a-SiO2 (4.1 OH/nm²), reaction O-H* + Ru(cymene)(chd) → O-Ru(cymene)(chd·H)* (Ru(cymene)(chd) = (1,3-cyclohexadiene)(p-cymene)ruthenium) at a full inhibitor layer of (dimethylamino)trimethylsilane (bound by SiMe3(NMe2) + H* → SiC3H9* + C2H7N; 2.8 per nm²), less one molecule per cell,, 1.45 nm² slab cell, gas phase at 10 Pa / transition-state theory on ωB97M-V//r2SCAN+rVV10 (remark: not checked against measurements; an unconfirmed saddle; one patch of a glass that a learned potential made; the product can fall back, so it assumes a further step that takes 1 s; the slab has a lower form; with estimated vibrations) / log10 of the net rate per site in s⁻¹, ignoring competing reactions (150 °C): -13.1 / log10 of the net rate per site in s⁻¹, ignoring competing reactions (250 °C): -13.7 / log10 of the net rate per site in s⁻¹, ignoring competing reactions (350 °C): -14.1
a-HfO2 (6.7 OH/nm²), reaction O-H* + Hf(NMe2)4 → O-Hf(NMe2)3* + HNMe2 (Hf(NMe2)4 = tetrakis(dimethylamido)hafnium) at a full inhibitor layer of hexanethiol (bound by HexSH + OH* → C6H13S* + H2O; 4.2 per nm²), 1.19 nm² slab cell, gas phase at 10 Pa / transition-state theory on HSE06-D3(BJ)//r2SCAN+rVV10 (remark: not checked against measurements; a higher saddle may lie on the way; from a constrained structure, not a true saddle; one patch of a glass that a learned potential made; the top may be a constrained point on the way into the layer; with estimated vibrations) / log10 of the net rate per site in s⁻¹, ignoring competing reactions (150 °C): -32.8 / log10 of the net rate per site in s⁻¹, ignoring competing reactions (250 °C): -28.0 / log10 of the net rate per site in s⁻¹, ignoring competing reactions (350 °C): -24.8